Simulation summary

| Crystal | Symmetry | Case | Theory | Remark | Result |
|---|---|---|---|---|---|
| scandium zinc nitride (Sc3ZnN) | R-3c, rhombohedral | - | DFT (PBEsol) | without LO-TO splitting | highest phonon wavenumber at q = 0 (without LO–TO splitting) 487 cm-1 |
| Al2 O7 Si2 | P21/c, monoclinic | neutral antisite Si on the Al sublattice (Si_Al), supercell of 44 atoms | HSE06 hybrid DFT | - | computed maximum gap around the Fermi energy 3.184 eV; computed occupied-unoccupied gap 2.405 eV; cell spin magnetic moment 1 Bohr magnetons; maximum spin magnetic moment on a single atom 0.365 Bohr magnetons |
| intermetallic ScCuIn | P63/mmc, hexagonal | - | DFT (PBEsol) | - | formation energy per atom -0.4 eV per atom |
| intermetallic YAu6Al | C2/m, monoclinic | neutral antisite Au on the Y sublattice (Au_Y), supercell of 32 atoms | DFT-LDA | - | DOS within ~0.4 eV of E_F 0.319 states/eV per atom |
| molybdenum nickel silicide (MoNi2Si2) | P4/mbm, tetragonal | (100) surface plane, 6.7 Å thick film | DFT (PBEsol) | - | surface energy 2.4 J m-2 |
| As2 Ga1 In2 Sb1 | P1, triclinic | - | r2SCAN meta-GGA | - | lattice parameter a 4.321 Å; lattice parameter b 8.663 Å; lattice parameter c 9.678 Å |
| Cu2Cr3SbSe8 | R-3m | - | HSE06 hybrid DFT | - | maximum spin magnetic moment on a single atom 3.031 Bohr magnetons |
| intermetallic Hf3RuCu2 | P4/mmm, tetragonal | neutral Hf-site vacancy (V_Hf) (next to 8 Cu), 24-atom supercell, elemental reference states | DFT (PBEsol) | - | energy of formation 2.4 eV |